Computed values

Formula & Symmetry & Case & Method & Remark & Result \\
\hline
Se1 Ti3 & Cmcm & - & DFT-HSE06 & - & N(E) within ~0.2 eV of EF 0.398 states/eV per atom \\
CaGa4O7 & C2/c & Nb substituting for Ca, 1 in 4 & r2SCAN+rVV10 & doubtful: the moment doesn't fit the electron count, so bands are partly filled on this k-mesh & net spin magnetization integrated over the cell 2.037 μ_B; largest single-site spin moment (m_max) 1.194 μ_B \\